Simulation summary

| Formula | Space group | Method | net magnetization [μB per atom] | observed |
|---|---|---|---|---|
| monoclinic La$_{3}$RhSn$_{3}$ | C2/m | DFT (r2SCAN) | 0.00 | - |
| orthorhombic VWAsP | Pmn2$_{1}$ | DFT (r2SCAN) | 0.00 | - |
| monoclinic CaVAs$_{2}$O$_{7}$ | P2$_{1}$/c | r2SCAN+U | 0.00 | - |
| rhombohedral CrTi$_{3}$S$_{6}$ | R$\bar{3}$ | DFT (r2SCAN) | 0.00 | CrTi3S6 (phase not stated): saturation moment per atom = 0.073 μB (saturation moment, per intercalated metal atom) |
| monoclinic RhPt$_{6}$Cu | C2/m | DFT (r2SCAN) | 0.28 | - |
| tetragonal ScMn$_{12}$ | I$\bar{4}$m2 | DFT (r2SCAN) | 0.00 | - |
| CrFeRh | P-6m2 | DFT (r2SCAN) | 0.00 | - |
| trigonal Cr$_{2}$N (chromium heminitride) | P$\bar{3}$1m | DFT (r2SCAN) | 0.00 | - |